First-principles data

We ran r²SCAN on UGeH (Cmcm) and found that its electrons per atom (filled shells, Ge 4p) is 2.6, its band centre from the Fermi level (filled shells, Ge 4p) is -3.13 eV, its electrons per atom (filled shells, H 1s) is 1.0 and its band centre from the Fermi level (filled shells, H 1s) is -5.11 eV.
We ran r²SCAN on PdAgGa4 (Fddd) and found that its electrons per atom (filled shells, Pd 4d) is 9.2, its band centre from the Fermi level (filled shells, Pd 4d) is -3.84 eV, its electrons per atom (filled shells, Ag 4d) is 9.6, its band centre from the Fermi level (filled shells, Ag 4d) is -5.90 eV, its electrons per atom (filled shells, Ga 4s) is 1.2 and its band centre from the Fermi level (filled shells, Ga 4s) is -6.48 eV.
When MgMnAu4 (P4/mmm) is calculated with r²SCAN, the electrons per atom (filled shells, Mn 3d) is 5.5, the band centre from the Fermi level (filled shells, Mn 3d) is -3.32 eV, the electrons per atom (filled shells, Au 5d) is 9.8 and the band centre from the Fermi level (filled shells, Au 5d) is -4.65 eV.
We ran r²SCAN on TiRu6Ga5 (Cmmm) and found that its electrons per atom (filled shells, Ti 3d) is 2.7, its band centre from the Fermi level (filled shells, Ti 3d) is -2.34 eV, its electrons per atom (filled shells, Ru 4d) is 7.5, its band centre from the Fermi level (filled shells, Ru 4d) is -2.14 eV, its electrons per atom (filled shells, Ga 4s) is 1.0 and its band centre from the Fermi level (filled shells, Ga 4s) is -7.39 eV.
We ran r²SCAN on Na6Mo10O33 (P-1) and found that its electrons per atom (filled shells, Mo 4d) is 3.4, its band centre from the valence band top (filled shells, Mo 4d) is -3.65 eV, its electrons per atom (filled shells, O 2p) is 4.7 and its band centre from the valence band top (filled shells, O 2p) is -1.98 eV.
When Pt2RhIn (I4/mmm) is calculated with r²SCAN, the electrons per atom (filled shells, In 5p) is 2.1 and the band centre from the Fermi level (filled shells, In 5p) is -4.42 eV.
When Tl5I2Cl3 (C2/m) is calculated with r²SCAN+rVV10, the electrons per atom (filled shells, Tl 6s) is 1.9, the band centre from the valence band top (filled shells, Tl 6s) is -3.91 eV, the electrons per atom (filled shells, Tl 6p) is 0.8, the electrons per atom (filled shells, I 5p) is 5.2, the band centre from the valence band top (filled shells, I 5p) is -1.51 eV and the electrons per atom (filled shells, Cl 3p) is 5.4.
We ran r²SCAN on NaBS2 (sodium metathioborate) (R-3c) and found that its electrons per atom (filled shells, B 2p) is 2.3, its electrons per atom (filled shells, S 3p) is 4.6 and its band centre from the valence band top (filled shells, S 3p) is -2.63 eV.